We ran r²SCAN on a neutral vacant Mn site (Va_Mn) (site 1 of 2) in C14 NbMn2 (36-atom host supercell) and found that its DOS within ~0.4 eV of E_F is 1.302 states/eV per atom.

When a neutral vacant Pd site (Va_Pd) in rhombohedral Mg4RhPd2Ag (R-3m, No. 166) (32-atom host supercell) is calculated with OFR2, the DOS within ~0.4 eV of E_F is 0.402 states/eV per atom.

We ran HSEsol on the (11-20) surface of Pb3SnO6 (R-3) (11.9 Å film) and found that its theoretical minimum direct band gap is 1.919 eV.

We ran HSE12s on a neutral Mg vacancy (site 1 of 2) in Mg2CdZn4O7 (Cm) (28-atom cell) (remark: doubtful: the cell, or its vacuum, may be too small for this result) and found that its theoretical maximum gap around the Fermi energy is 0.835 eV.